Computed values

Within r2SCAN meta-GGA, Si substituting for Al at a c-type threading screw dislocation (TSD) in AlN (P63mc, no. 186) (pure screw, b = [0001] along its own line, minimum-energy core found, single defect in a cell 10.0 Å long along the line) (remark: not checked against measurements) is found to have a transition level above the bulk valence band (+1/-1, at the core) of 2.73 eV. Within rev-vdW-DF2, an ordered monolayer of the phosphonic acid C18H39O3P (R-PO(OH)2 → RPO3H* + H*, R = octadecyl, H* on a surface anion) on clean monoclinic HfO2(001) (2-molecule cell, 2.53 molecules/nm²) (remark: this kind of calculation missed its lab check; protons moved, so the layer isn't quite the equation's product; includes a rearrangement of the surface) is found to have a monolayer thickness (from the uncoated surface's top atom to the molecules', not counting H) of 12.2 Å. one Re atom on free-standing monolayer 1H-MoS2 with one S vacancy in the upper face was studied in HSE06+rVV10 on r2SCAN+rVV10 geometries (remark: the same calculation in r2SCAN+rVV10 missed its lab check), where its energy relative to an adatom on the pristine sheet (at the transition state for passing through) equals 0.09 eV. the formation of Mo(OH)Cl* and NH* from Mo(NH)(OH)Cl* on the Mo/N-terminated (001) facet of β-phase Mo2N was studied in optB88-vdW//rev-vdW-DF2 (remark: this method puts whole depositions too far uphill), where its reaction energy (each species adsorbed separately) equals -0.04 eV. antipolar Pbca Hf0.5Zr0.5O2 co-doped with 6.25% Al and 3.12% Si on the cation sublattice and charge-compensated by 1.56% vacancies on the O sublattice (no applied stress, one SQS realization with cell contents Zr15Hf14Al2SiO63) was studied in GGA-PBEsol (remark: not checked against measurements), where its shortest edge of the pseudocubic cell equals 5.004 Å, its middle edge of the pseudocubic cell equals 5.044 Å and its longest edge of the pseudocubic cell equals 5.177 Å. Within optB88-vdW//rev-vdW-DF2, the H-transfer step from adsorbed SiH3I to the Mo(111) surface, SiH3I* → SiH2I* + H* (remark: the same calculation in rev-vdW-DF2 missed its lab check; it probably has a faster way to split; only an estimate, as no saddle converged; a reactant or product has no intact minimum) is found to have an energy of the transition state relative to the gas-phase reactant of -2.16 eV. An interstitial Hf atom (Hf_i) in Si-I (μ_tot(q = +1) = 3 μB, μ_tot(q = 0) = 2 μB) was studied in DD-r2SCAN (remark: the spin is unsure; from an extrapolated curve; such barriers missed their lab check, and real ones can be far lower), where its classical capture barrier from the configuration-coordinate curves (electron capture at charge +1) equals 0.30 eV. Within ωB97M-V//ωB97X-D3(BJ), the gas-phase dissociative ionization e⁻ + AlMe(OiPr) → AlMe + OiPr⁺ (rearranged) + 2 e⁻ (remark: not checked against measurements) is found to have a thermochemical threshold energy at 0 K of 8.83 eV. Within optB88-vdW//rev-vdW-DF2, the reaction Rh(cod)(Cp)* → Rh(cyclo[CCHCHCHCH])(cod)* + H* on Rh(111) precovered with 5.1 H per nm² (1.57 nm² cell, cod: 1,5-cyclooctadiene) (remark: the same calculation in rev-vdW-DF2 missed its lab check on clean surfaces' barriers; the barrier may be too high, as the path starts above the reactants' lowest state) is found to have an activation barrier from the adsorbed reactant of 0.37 eV and an energy of the transition state less that on the clean surface, both relative to the gas of -0.02 eV. the gas-phase dissociation GaMe2(Me-amd) → GaMe(Me-amd) + CH3 (Me-amd: N,N'-dimethylacetamidinato) was studied in PBE0-D3(BJ)//ωB97X-D3(BJ) (remark: not checked against measurements), where its bond dissociation energy at 0 K equals 3.21 eV. Ge-H bond scission by HF in GeH(GeH3)F-H (a Ge model cluster) in water (3 additional explicit water molecules, 1 M etchant, associative mechanism) was studied in PBE0-D3(BJ)/SMD//B3LYP-D4 (remark: this method missed its lab check; in ωB97M-V/SMD it lies below a neighboring minimum, so is no barrier from that side), where its Gibbs energy of the first transition state relative to the separated reactants (Ge-F forms and 2 H transfers, 25 °C) equals 43.3 kJ/mol. the nitrogen interstitial in an orthorhombic Hf0.5Zr0.5O2 capacitor with W(001) electrodes (N = 7.5×10¹³ cm⁻², 1.5 Å from the electrode's outermost plane at interface 1) was studied in LAK (remark: one site in one model; not checked against measurements), where its formation energy at the electrode's Fermi level (against N2 molecules) equals -2.36 eV.